| compound | symmetry | method | permittivity at 633 nm (ε1) | permittivity at 633 nm (ε2) |
|---|---|---|---|---|
| Co4Pt3 | #139 | r2SCAN | -17 | 26 |
| IrZn5 | #65 | r2SCAN | -3.8 | 18 |